First-principles data

The Bi_In defect in hexagonal YInO3 (P6_3cm, no. 185) (1 of 6 replaced) was studied in r2SCAN+D3(BJ), where its energy of substitution equals 2.18 eV.
Within PET-MAD-S 1.6 (machine-learned potential), Li substituting for Cu in RuCu3Al8 (Pm-3m) (1 in 6) is found to have an energy of substitution of 1.29 eV.
Within PBEsol, the Cd_Cu defect in monoclinic PtCuZn3 (C2/c, no. 15) (1 of 6 replaced) is found to have an energy of substitution of 0.51 eV.
Within HSE06, the Sn_Pt defect in Pt (1 of 27 replaced) (remark: doubtful: it includes the strain energy of another functional's geometry) is found to have an energy of substitution of -2.10 eV.
Within r2SCAN+rVV10, the Pb_Al defect (site 5 of 5) in tetragonal Ag3Al5 (P4mm, no. 99) (1 of 20 replaced) is found to have an energy of substitution of 1.47 eV.
Within r2SCAN+rVV10, the Cr_Mn defect in rhombohedral PdBi2MnO6 (R3, no. 146) (1 of 4 replaced) (remark: not the ground state; doubtful: the cells may be in different spin or electronic states, so their differences needn't come from the stated change) is found to have an energy of substitution of 0.31 eV.
The Bi_Mg defect in monoclinic MgCd2HgS4 (Pm, no. 6) (1 of 4 replaced) was studied in SevenNet-l3i5+D3(BJ) (machine-learned potential), where its energy of substitution equals 2.76 eV.
The In_Ga defect (site 2 of 3) in orthorhombic Ga7AlAs8 (Fmm2, no. 42) (1 of 14 replaced) was studied in PBEsol, where its energy of substitution equals 0.37 eV.
Within r2SCAN+D3(BJ), Zn substituting for Ga in ZrAuGaSn (Pmmm) (1 in 8) is found to have an energy of substitution of -0.01 eV.
Within r2SCAN, the Li_Pb defect in orthorhombic PbO2 (Pnma, no. 62) (1 of 8 replaced) (remark: doubtful) is found to have an energy of substitution of 4.38 eV.
The Li_Mg defect in cubic Mg2AuAg (Fm-3m, no. 225) (1 of 16 replaced) was studied in PBEsol, where its energy of substitution equals 0.10 eV.
Within r2SCAN+D3(BJ), the Si_Ge defect in tetragonal Y6ZnGeN8 (P-42m, no. 111) (1 of 4 replaced) (remark: doubtful: it includes the strain energy of another functional's geometry) is found to have an energy of substitution of -1.99 eV.
Sn substituting for In (site 2 of 2) in Mg12PtIn3 (P4/mmm) (1 in 6) was studied in AM05 (remark: doubtful: it includes the strain energy of another functional's geometry), where its energy of substitution equals -0.24 eV.
The P_C defect (next to 6 Ti) in rhombohedral Zr2WTi2C5 (R-3m, no. 166) (1 of 20 replaced) was studied in HSE06, where its energy of substitution equals 0.39 eV.
Within HSE06, Be substituting for O in 2H-BaNiO3 (P63/mmc) (1 in 18) (remark: doubtful: it includes the strain energy of another functional's geometry) is found to have an energy of substitution of -0.90 eV.
Within LDA, Mg substituting for Si in ZrSiO4 (I41/amd) (1 in 6) (remark: doubtful: it includes the strain energy of another functional's geometry) is found to have an energy of substitution of 7.88 eV.